Within PET-OMAD-S (machine-learned potential), In3PAsSb (space group Cm) is found to have a bulk modulus of 52 GPa. In5As4Sb (space group R3m) was studied in DFT-PBEsol, where its bulk modulus equals 52 GPa. Within PBEsol+SOC, Cs3ClBr2 (space group P-3m1) is found to have a bulk modulus of 13 GPa. SrSbO3 (space group R-3) was studied in SevenNet-l3i5 (machine-learned potential) (remark: doubtful: the cell is unstable against strain in DFT), where its bulk modulus equals 119 GPa. Within DFT-PBEsol, ScInAl2N4 (space group I-4) is found to have a bulk modulus of 169 GPa. Within DFT-PBEsol, W2IrPt (space group Pmmm) is found to have a bulk modulus of 342 GPa. Within DFT-PBEsol, Al4Sn2TeS (space group I-4) is found to have a bulk modulus of 50 GPa. Within PET-OMat-S (machine-learned potential), SrAgZnGe2 (space group I-4m2) is found to have a bulk modulus of 56 GPa. Within SevenNet-l3i5 (machine-learned potential), YLu3Co4 (space group Cm) (remark: doubtful: it relaxed to a cell whose proportions differ from the given one's by over 8%) is found to have a bulk modulus of 72 GPa. Nb2Ni3RhAl6 (space group I4mm) was studied in DFT-PBEsol, where its bulk modulus equals 170 GPa. Within DFT-PBEsol, AgInSe2 (space group P3m1) is found to have a bulk modulus of 51 GPa. Experiment gives AgInSe2 (chalcopyrite, I-42d) a bulk modulus of 42 GPa. Within MACE-MPA-0 (machine-learned potential), Mo2PtAu (space group Cmmm) is found to have a bulk modulus of 271 GPa.